First-principles data

Within OFR2, a V_Pt (q = 0) center (site 4 of 4) in Pt₈Sr₃Y in Cm, no. 8 (periodic cell with 36 atoms) is found to have a DOS near EF (about ±0.4 eV) of 0.582 states/eV per atom.
Within DFT-PBEsol, a Sn_Ir center in B2 AlIr (on 1 of 16 sublattice sites) is found to have a DOS near EF (about ±0.4 eV) of 0.383 states/eV per atom.
Within DFT-PBEsol, an In_Al center in Al₂Cu₃Ti in P6₃/mmc, no. 194 (on 1 of 12 sublattice sites) is found to have a DOS near EF (about ±0.4 eV) of 0.470 states/eV per atom.
CaLa₂Pd₂ in P4/mbm, no. 127 was studied in TM, where its DOS near EF (about ±0.4 eV) equals 0.894 states/eV per atom.
Within r2SCAN+SOC, a Ga_Si center (site 1 of 4) in C₆Si₄TaTi in P3m1, no. 156 (on 1 of 16 sublattice sites) is found to have a DOS near EF (about ±0.4 eV) of 0.160 states/eV per atom.
Al₄BaMg₈ in I4/mmm, no. 139 was studied in optB88-vdW, where its DOS near EF (about ±0.4 eV) equals 0.361 states/eV per atom.
Within rVV10, HfTe₃ in P2₁/m, no. 11 is found to have a DOS near EF (about ±0.4 eV) of 0.359 states/eV per atom, a G_Hill of 16.23 GPa, a Young's modulus (Voigt–Reuss–Hill average) of 42.47 GPa and a Poisson's ratio (Hill) of 0.308.
La substituting for Sr (11-fold site) in Sr3Sn4Sb in I4/mcm (1 in 12) was studied in hybrid DFT (HSE06), where its DOS near EF (about ±0.4 eV) equals 0.374 states/eV per atom.
A neutral N interstitial in WMo9Ge6 in C2 (32-atom cell) was studied in BEEF-vdW, where its DOS near EF (about ±0.4 eV) equals 0.716 states/eV per atom.
Within DFT (r2SCAN), an In_Bi (q = 0) center in Au₄BiInSb₂ in I4/mmm, no. 139 (periodic cell with 32 atoms) is found to have a DOS near EF (about ±0.4 eV) of 0.443 states/eV per atom.
Within hybrid DFT (HSE06), a Pd_Pt center (site 2 of 2) in D0a NbPt₃ (on 1 of 24 sublattice sites) is found to have a DOS near EF (about ±0.4 eV) of 0.413 states/eV per atom.
Within vdW-DF2, Ir2AgPt3Ni2Al8 in Amm2 is found to have a DOS near EF (about ±0.4 eV) of 0.334 states/eV per atom.
Within DFT (r2SCAN), a Cl_O center (site 1 of 2) in CoLaO₃ in Pnma, no. 62 (dopant: Cl, 4.17%) is found to have a DOS near EF (about ±0.4 eV) of 0.313 states/eV per atom, a spin polarization near the Fermi level of -38.97 %, a total magnetic moment per cell of 15.6 μ_B and a maximum local spin moment of 2.638 μ_B.
A Cu_Co center in Co₄NbRh in F4̄3m, no. 216 (on 1 of 16 sublattice sites) was studied in MS1 (remark: doubtful: the cells may be in different spin or electronic states, so their differences needn't come from the stated change), where its DOS near EF (about ±0.4 eV) equals 0.804 states/eV per atom, its spin polarization near the Fermi level equals -40.87 %, its total magnetic moment per cell equals 24.36 μ_B and its maximum local spin moment equals 1.776 μ_B.
Within DFT (LDA), Al₄AuRu₃ in Pmmm, no. 47 is found to have a DOS near EF (about ±0.4 eV) of 0.294 states/eV per atom.
A V_La (q = 0) center (next to 3 Bi and 3 Te) in Bi₄La₈SbTe₃ in R3̄m, no. 166 (periodic cell with 32 atoms) was studied in hybrid DFT (HSE06), where its DOS near EF (about ±0.4 eV) equals 0.240 states/eV per atom.
Within r2SCAN+SOC, a V_Hf (q = 0) center in HfIn₂Pt₄Sc in P6̄m2, no. 187 (periodic cell with 32 atoms) is found to have a DOS near EF (about ±0.4 eV) of 0.486 states/eV per atom.
Within DFT (LDA), Si₄TiW in C2/m, no. 12 is found to have a DOS near EF (about ±0.4 eV) of 0.442 states/eV per atom.
Hf₄Se₁₀Ta in P1̄, no. 2 was studied in HSEsol, where its DOS near EF (about ±0.4 eV) equals 0.219 states/eV per atom.
Within DFT (r2SCAN), Ba2ZrRhO6 in Fm-3m is found to have a DOS near EF (about ±0.4 eV) of 0.362 states/eV per atom, a spin polarization near the Fermi level of -60.34 % and a maximum local spin moment of 0.581 μ_B.
A Sn_Al center in Al₂Sc₂Zn in P4/mbm, no. 127 (on 1 of 16 sublattice sites) was studied in hybrid DFT (HSE06), where its DOS near EF (about ±0.4 eV) equals 0.362 states/eV per atom.
Within rev-vdW-DF2, a W_Ta (q = 0) center (site 3 of 3) in Ta₅Ti₅W₂ in C2/m, no. 12 (periodic cell with 36 atoms) is found to have a DOS near EF (about ±0.4 eV) of 1.363 states/eV per atom.
A Hf_Sr center in CoNPdSr₂ in P4/mmm, no. 123 (on 1 of 12 sublattice sites) was studied in r2SCAN+rVV10+SOC, where its DOS near EF (about ±0.4 eV) equals 0.452 states/eV per atom.
A Pd_Ru center in Al₅Rh₄Ru in P4/mmm, no. 123 (on 1 of 4 sublattice sites) was studied in r2SCAN+D3(BJ)-ATM, where its DOS near EF (about ±0.4 eV) equals 0.211 states/eV per atom.